DFT results

HSE06 predicts that Sr2RuGa (R3m, rhombohedral) (remark: without LO-TO splitting) has a highest Γ-point phonon frequency of 245 1/cm.

PBEsol gives inverse perovskite K3AuO (remark: without LO-TO splitting) a highest Γ-point phonon frequency of 241 1/cm.